r2SCAN + spin-orbit coupling gives CsGeTaS5 (P-1) (remark: The undoped crystal's own electrons and holes change the coefficient by 10 μV/K or more up to 10¹⁸ per cm³ at 900 K, and the second set's often at heavier doping and lower temperature too. Those values hang on the gap, and on giving electrons and holes the same relaxation time. r2SCAN usually makes a gap too narrow. HSE06 gives these bands a gap of 1.70 eV) an intrinsic Seebeck coefficient along the direction of highest electrical conductivity at 600 K of -1010 μV K⁻¹, an intrinsic Seebeck coefficient along the direction of highest electrical conductivity at 900 K of -704 μV K⁻¹, a Seebeck coefficient α without doping (second most conductive axis, T = 600 K) of -5 μV K⁻¹, a Seebeck coefficient α without doping (second most conductive axis, T = 900 K) of -35 μV K⁻¹, an intrinsic Seebeck coefficient along the least conductive principal axis at 600 K of 808 μV K⁻¹ and an intrinsic Seebeck coefficient along the least conductive principal axis at 900 K of 689 μV K⁻¹.
r2SCAN + spin-orbit coupling gives Cu3PS4 (I-42m) (remark: The undoped crystal's own electrons and holes change the coefficient by 10 μV/K or more up to 10¹⁸ per cm³ at 900 K, and the second set's often at heavier doping and lower temperature too. Those values hang on the gap, and on giving electrons and holes the same relaxation time. r2SCAN usually makes a gap too narrow. HSE06 gives these bands a gap of 2.11 eV) a 600 K thermoelectric power (TEP) without doping of -126 μV K⁻¹ and a 900 K thermoelectric power (TEP) without doping of -86 μV K⁻¹.